First-principles data

Within PBEsol, Si2SeO3 [C2] (remark: doubtful: the cell and its end members may not have kept one structure) is found to have an energy of mixing from SiO2 and SiSe2 in the I-42d structure of 92.24 meV/atom.